When Zr4TiZn5 (P4/mmm) is calculated with GGA-PBEsol, the incompressibility is 119 GPa.

We ran PET-OMat-S (machine-learned potential) on monoclinic Sn3Ge3Se3STe2 (Cm) and found that its incompressibility is 31 GPa.

We ran PET-OMAD-S (machine-learned potential) on YZrAs (P4/nmm) and found that its incompressibility is 92 GPa.

When rhombohedral KCsO8BrCl (R3m) is calculated with SevenNet-l3i5 (machine-learned potential), the incompressibility is 12 GPa.